Simulation summary

## the reaction Ru(C2H5)Cp(CO)2(g) + 7/2 N2H4(g) → Ru(s) + 7 HCN(g) + 2 CO(g) + 17/2 H2(g)
rev-vdW-DF2 results
remark: this method missed its lab check, putting depositions too far uphill
electronic contribution to the reaction energy: 10.14 eV
ΔG_rxn (200 °C, each gas at 1 bar): -0.93 eV
ΔG_rxn (300 °C, each gas at 1 bar): -2.73 eV
ΔG_rxn (400 °C, each gas at 1 bar): -4.56 eV

## reaction Ir(cod)Cp(g) + 5/11 (CH3)3CNH2(g) → Ir(s) + 1.795 cod(g) + 5/11 HCN(g), cod: 1,5-cyclooctadiene
rev-vdW-DF2 results
remark: this method missed its lab check, putting depositions too far uphill
electronic contribution to the reaction energy: 0.64 eV
ΔG_rxn (200 °C, each gas at 1 bar): -0.07 eV
ΔG_rxn (300 °C, each gas at 1 bar): -0.22 eV
ΔG_rxn (400 °C, each gas at 1 bar): -0.36 eV

## the reaction NiCp(NO)(g) + 2 SiH4(g) → NiSi2(s) + CpH(g) + H2(g) + NH3(g) + H2O(g)
optB88-vdW//rev-vdW-DF2 results
remark: this method missed its lab check, putting depositions too far uphill
electronic contribution to the reaction energy: -4.27 eV
ΔG_rxn (200 °C, each gas at 1 bar): -4.43 eV
ΔG_rxn (300 °C, each gas at 1 bar): -4.54 eV
ΔG_rxn (400 °C, each gas at 1 bar): -4.66 eV

## reaction 1/2 [RhCl(PF3)2]2(g) + 1/2 H2O(g) → Rh(s) + 2 PF3(g) + 1/4 O2(g) + HCl(g)
r²SCAN+rVV10//rev-vdW-DF2 results
remark: this method missed its lab check, putting depositions too far uphill
electronic contribution to the reaction energy: 2.87 eV
ΔG_rxn (200 °C, each gas at 1 bar): 0.97 eV
ΔG_rxn (300 °C, each gas at 1 bar): 0.62 eV
ΔG_rxn (400 °C, each gas at 1 bar): 0.29 eV

## the reaction MoO2Br2(g) + CH3OH(g) → Mo(s) + HCHO(g) + O2(g) + 2 HBr(g)
optB88-vdW//rev-vdW-DF2 results
remark: this method missed its lab check, putting depositions too far uphill
electronic contribution to the reaction energy: 6.86 eV
ΔG_rxn (200 °C, each gas at 1 bar): 5.31 eV
ΔG_rxn (300 °C, each gas at 1 bar): 5.05 eV
ΔG_rxn (400 °C, each gas at 1 bar): 4.80 eV

## reaction Ti(N(CH3)2)2Cl2(g) + 11/3 [Al(CH3)2Cl]2(g) + 9/2 H2(g) → Al3Ti(s) + 11/3 Al(CH3)Cl2(g) + 2/3 AlCl3(g) + 2 CH3NCH2(g) + 11 CH4(g)
rev-vdW-DF2 results
remark: this method missed its lab check, putting depositions too far uphill
electronic contribution to the reaction energy: 0.58 eV
ΔG_rxn (200 °C, each gas at 1 bar): -4.07 eV
ΔG_rxn (300 °C, each gas at 1 bar): -5.09 eV
ΔG_rxn (400 °C, each gas at 1 bar): -6.06 eV

## reaction Co(EtCp)2(g) + 2 SiH3CH3(g) → CoSi2(s) + 2 cyclo[C(CHCH3)CHCHCHCH](g) + C2H4(g) + 5 H2(g)
optB88-vdW//rev-vdW-DF2 results
remark: this method missed its lab check, putting depositions too far uphill
electronic contribution to the reaction energy: 2.30 eV
ΔG_rxn (200 °C, each gas at 1 bar): -1.23 eV
ΔG_rxn (300 °C, each gas at 1 bar): -1.84 eV
ΔG_rxn (400 °C, each gas at 1 bar): -2.47 eV

## reaction Nb(CH3)3Cl2(g) + 3 SiH3CH3(g) → NbSi2(s) + SiCl2(g) + 3/2 H2(g) + 6 CH4(g)
r²SCAN+rVV10//rev-vdW-DF2 results
remark: this method missed its lab check, putting depositions too far uphill
electronic contribution to the reaction energy: -3.87 eV
ΔG_rxn (200 °C, each gas at 1 bar): -5.77 eV
ΔG_rxn (300 °C, each gas at 1 bar): -6.22 eV
ΔG_rxn (400 °C, each gas at 1 bar): -6.65 eV